Calculated properties

When the NaO3Br (0 0 1) surface [P213] (13.3 Å film) is calculated with DFT-LDA, the electron affinity is 2.6 eV.

We ran PBE+D4 on the PbSb2O6-type calcium metaantimonate (11-20) surface (5.3 Å film) and found that its electron affinity is 5.5 eV.

When the GaIn2Sb3 (0 1 0) surface [Imm2] (13.8 Å film) is calculated with HSE06 hybrid DFT, the electron affinity is 4.0 eV.

We ran r2SCAN+D3(BJ) on a two-dimensional crystal of MoWSSe3 [Cm] (2 layers) and found that its electron affinity is 4.1 eV.